| formula | system | theory | remark | work function of the unfunctionalized surface [eV] |
|---|---|---|---|---|
| (111) face of bare iridium | ordered monolayer of the alkyne C10H18 (R-C≡CH → RCC* + ½ H2, R = octyl), Γ = 3.93 molecules nm⁻², 1/cell | r2SCAN+rVV10 on rev-vdW-DF2 geometries | not checked against measurements | 5.63 |
| bare Cu(111) | ordered monolayer of the alcohol C10H5F17O (R-OH → RO* + ½ H2, R = 1H,1H,2H,2H-perfluorodecyl), 2.6 molecules per nm², 1 per cell | optB88-vdW on rev-vdW-DF2 geometries | not checked against measurements; noisy by about 0.05 eV | 5.09 |
| (111) face of bare platinum | ordered monolayer of the sulfonic acid C18H38O3S (R-SO3H → RSO3* + ½ H2, R = octadecyl), Γ = 5 molecules nm⁻², 1/cell | optB88-vdW on rev-vdW-DF2 geometries | not checked against measurements; noisy by about 0.05 eV | 5.99 |
| (0001) face of bare ruthenium | ordered monolayer of C6H6O (R-OH → RO* + ½ H2, R = phenyl), Γ = 3.17 molecules nm⁻², 1/cell | BEEF-vdW on rev-vdW-DF2 geometries | not checked against measurements | 5.23 |
| (111) face of bare aluminum | ordered monolayer of the sulfonic acid C8H18O3S (R-SO3H → RSO3* + ½ H2, R = octyl), Γ = 3.63 molecules nm⁻², 1/cell | rev-vdW-DF2 | not checked against measurements | 4.27 |
| uncoated NiAl(110) substrate | ordered monolayer of the thiol C6HF5S (R-SH → RS* + ½ H2, R = pentafluorophenyl), Γ = 2.89 molecules nm⁻², 1/cell | optB88-vdW on rev-vdW-DF2 geometries | not checked against measurements; noisy by about 0.05 eV | 4.90 |
| (111) face of bare silver | ordered monolayer of the amine C10H6F17N (R-NH2 → RNH2*, R = 1H,1H,2H,2H-perfluorodecyl), Γ = 3.47 molecules nm⁻², 1/cell | optB88-vdW on rev-vdW-DF2 geometries | not checked against measurements; noisy by about 0.05 eV | 4.77 |
| adsorbate-free θ-phase TaN(0001) with Ta as the top layer | ordered monolayer of the phosphonic acid C6H7O3P (R-PO(OH)2 → RPO3H* + ½ H2, R = phenyl), Γ = 4.48 molecules nm⁻², 2/cell | BEEF-vdW on rev-vdW-DF2 geometries | not checked against measurements | 5.26 |